DFT results

Compound & Space group & Case & Functional & Remark & Result \\
\hline
gas-phase dissociative ionization e⁻ + CMe4 → tBu + CH3⁺ + 2 e⁻ & - & parent molecule: neopentane & B2GP-PLYP-D3(BJ)//ωB97X-D3(BJ) & this method's mean absolute error is over its lab check's limit & thermochemical threshold E$_{th}$(0 K) 13.33 eV \\
Cu(hfac)2 adsorbed on Al-terminated θ-CuAl2(001) precovered with 3.8 CH3 per nm² & - & 1.83 nm² cell, hfac: hexafluoroacetylacetonate & rev-vdW-DF2 & this method missed its lab check on clean surfaces; the surface itself rearranges; it may split as it lands; the search may have missed a lower arrangement of the layer; it binds differently on the clean surface & adsorption energy relative to that on the clean surface (positive = destabilized) 0.47 eV \\
Ni substituting for one Ti atom at a depth of 4.2 Å in Al-terminated γ-TiAl(110) & - & reference cell for Miller indices: 4 atoms & rev-vdW-DF2 & this method missed its lab check on pure metals & substitutional formation energy referenced to ferromagnetic solid Ni and to solid Ti 0.25 eV \\
amorphous SiO$_{2}$ surface with an OH density of 4.1 nm⁻² & - & reaction O-[C4H12NSi]* + Ti(NMe2)4 → O-Ti(NMe2)3* + [C4H12NSi]NMe2 (Ti(NMe2)4 = tetrakis(dimethylamido)titanium) at a full inhibitor layer of bis(dimethylamino)dimethylsilane (bound by SiMe2(NMe2)2 + H* → SiC4H12N* + C2H7N; 2.1 per nm²), at a gas pressure of 10 Pa, in a 1.45 nm² simulation cell & transition-state theory on ωB97M-V//r²SCAN+rVV10 & not checked against measurements; an unconfirmed saddle; one patch of a glass that a learned potential made; the slab has a lower form; with estimated vibrations & log10[k(250 °C)/s⁻¹] for the adsorbed precursor state reacting -9.6 \\
ordered Hf$_{0.5}$Zr$_{0.5}$O$_{2}$ & No. 2 & interstitial B, ordered alloy, chemical potentials referenced to the elemental phases & rev-vdW-DF2 with HSE06 band edges & a lower state may be missing; not checked against measurements & defect formation energy with E$_{F}$ halfway between the VBM and CBM 0.11 eV; favored charge state for the Fermi level at the gap center 3 e \\
O vacancy with added S near the amorphous Al$_{2}$O$_{3}$/amorphous InGa$_{3}$Zn$_{2}$O$_{8}$ interface & - & z = 0.7 Å into amorphous Al$_{2}$O$_{3}$, with z = 0 at interface 1 & HSE06 & one site in one model & net spin polarization N↑ − N↓ in charge state +4 0.00 μB; S–O bond length, the shortest bond of the S atom, in charge state +4 1.553 Å; IAO charge of the S atom, charge state +4 0.93 e \\
diamond-cubic Ge & Fd-3m & Na on Ge's site, in the growth that favours it most, with chemical potentials relative to the elements of -0.42 eV for Na and 0 eV for Ge & r²SCAN with HSE06 band edges & an unsure finite-size correction; not checked against measurements & formation energy in the -1 charge state with the Fermi level at the valence band maximum 3.50 eV; formation energy in the -2 charge state with the Fermi level at the valence band maximum 4.21 eV; formation energy in the -3 charge state with the Fermi level at the valence band maximum 4.70 eV; defect formation energy with E$_{F}$ halfway between the VBM and CBM 3.12 eV \\
Si & - & Al-vacancy complex, charge -2, spin 1/2, about C2h symmetry, nucleus: Si with 4 Si at 2.34 to 2.37 Å, 2.36 Å from the atom with the most spin, mean of 4 alike & DD-PBE0 on HSE06 geometries & the isotropic part lacks core polarization & A$_{iso}$(²⁹Si) -3.56 MHz; anisotropic ²⁹Si hyperfine constant b (A∥ = a + 2b) -2.69 MHz \\
Al$_{3}$Ti & No. 139 & vacancy-mediated migration of Pt, replacing aluminum, with an aluminum-site vacancy as its partner & optB86b-vdW on r²SCAN geometries & the same calculation in r2SCAN missed its lab check; an upper bound & activation energy for diffusion with a frozen-in vacancy concentration 1.01 eV \\
Ir(CH$_{2}$CHCH)(ads) → Ir(ads) + CH$_{2}$CHCH(ads) on Ir(211) & - & - & rev-vdW-DF2 & this method missed its lab check & barrier height from the adsorbed reactant to the transition state 0.76 eV \\
gaseous TiCl3(NHMe) & - & name: trichloro(methylamido)titanium & CCSD(T)//ωB97X-D3(BJ) & not checked against measurements; the ion is at best metastable & adiabatic ionization energy 9.27 eV \\
otherwise H-covered Ge(001) with a (2×1) reconstruction & - & reaction SiH2Cl2(g) → SiH2Cl* + Cl* (dissociative adsorption; SiH2Cl goes to the Ge atom and Cl to the Si atom) at the two atoms of one dimer (bare Ge and bare Si), 2.56 nm² surface cell & HSE06-D3(BJ)//r²SCAN+rVV10 & r2SCAN+rVV10 missed its lab check on barriers; a barrierless path may exist & E$_{a}$ (relative to the adsorbed state) 0.10 eV; relative energy of the transition state (zero = separated reactants) -0.40 eV; reverse reaction barrier 1.78 eV; max(E$_{j}$ − E$_{i}$) over all states i and later states j of the reaction path 0.10 eV \\